{"compound": "InAl4PSb4", "space_group": "I-4", "system": "P = 0.5 GPa", "method": "r²SCAN", "volume per atom [Å³ per atom]": 28.1}
{"compound": "Rb2MgZn2S4", "space_group": "C2/m", "method": "PBEsol", "Debye temperature Θ_D from the average sound velocity [K]": 277.1}
{"compound": "NbCu2CoAl2", "space_group": "Pmma", "system": "-2% [010] uniaxial strain", "method": "HSE06", "density of electronic states g(E) within roughly 0.4 eV on either side of the Fermi level [states/eV per atom]": 0.375, "E_strain [meV atom⁻¹]": 1.694, "uniaxial normal stress (compression negative) [GPa]": -2.334}
{"compound": "YIn2AlAs4", "space_group": "I4/mmm", "method": "r²SCAN", "density of electronic states g(E) within roughly 0.2 eV on either side of the Fermi level [states/eV per atom]": 0.324}
{"compound": "GdAgOSe", "space_group": "P4/nmm", "method": "SevenNet-0 (machine-learned potential)", "minimum optical phonon frequency ω_min at the Γ point (imaginary modes negative) [cm^-1]": 36.49}
{"compound": "LuNi3Si2", "space_group": "P6/mmm", "method": "PBEsol", "density of electronic states g(E) within roughly 0.2 eV on either side of the Fermi level [states/eV per atom]": 0.676}
{"compound": "CoNi2Pd", "space_group": "P4/mmm", "method": "PBEsol", "mass per unit volume [g/cc]": 10.19, "mean distance to the closest neighbouring atom [Å]": 2.461, "lattice parameter a [Å]": 2.563, "c lattice constant [Å]": 7.014, "average distance from the Ni site to its 12 nearest neighbors [Å]": 2.537}
{"compound": "C2MgN2Se2", "space_group": "P21/c", "method": "LDA", "theoretical lowest direct band-gap energy E_dir [eV]": 3.207}
{"compound": "PdPt2Al", "space_group": "P4/mmm", "method": "r²SCAN", "Debye temperature Θ_D from the average sound velocity [K]": 325.5}
{"compound": "AlSbSe4", "space_group": "P2/m", "method": "r2SCAN+D3(BJ)", "volume per atom [Å³ per atom]": 24.3}
{"compound": "LuVNO", "space_group": "P4/mmm", "method": "PBEsol", "maximum spin magnetic moment on a single atom [Bohr magnetons]": 2.091}
{"compound": "Zr3S2Te2Se2", "space_group": "P1", "system": "P1 site ordering, fraction of unlike pairs = 60%", "method": "r2SCAN+D3(BJ)", "volume per atom [Å³ per atom]": 27.0}
{"compound": "Ca3InNSb2", "space_group": "Immm", "method": "PBEsol", "volume per atom [Å³ per atom]": 24.2}
{"compound": "MnFe", "space_group": "P4/mmm", "method": "PET-OMat-S (machine-learned potential)", "E_form [eV/atom]": 0.00}
{"compound": "ZnIn2Se4", "space_group": "P-42m", "method": "PET-OMat-S (machine-learned potential)", "minimum optical phonon frequency ω_min at the Γ point (imaginary modes negative) [cm^-1]": 56.02}
{"compound": "IrCo5", "space_group": "P-62m", "method": "WC", "density of electronic states g(E) within roughly 0.2 eV on either side of the Fermi level [states/eV per atom]": 1.178, "near-E_F spin polarization [%]": -15.02, "maximum spin magnetic moment on a single atom [Bohr magnetons]": 1.727}